monoclinic hafnium dioxide, Al-Ti pair (Al_Hf–Ti_Hf), charge 0, spin 1/2, about C1 symmetry, nucleus: Hf with 7 O at 2.04 to 2.26 Å, 3.65 Å from the atom with the most spin | HSE (remark: a lower, rearranged state exists; the isotropic part lacks core polarization) | A_iso(¹⁷⁷Hf): -1.20 MHz | dipolar ¹⁷⁷Hf hyperfine coupling constant T (A∥ = a_iso + 2T): -0.06 MHz